With HSE12, we obtain for a (10-10) film of YbZnPb (about 8 Å thick, with Hg for the outermost Zn) (remark: doubtful) a density of states within about 0.2 eV of the Fermi level of 0.394 states/eV per atom. With DFT (r2SCAN), we obtain for a (110) slab of chalcopyrite CdSnSb2 (13.8 Å slab) an ionization energy of 4.8 eV. With hybrid DFT (HSE06), we obtain for a (001) slab of Ca2PN3 in Cmce (11.2 Å slab) an ionization energy of 4.7 eV. With HISS+SOC, we obtain for the (010) surface of Cs2AgNbS4 in Fddd (14.1 Å film) an electron affinity of 2.4 eV.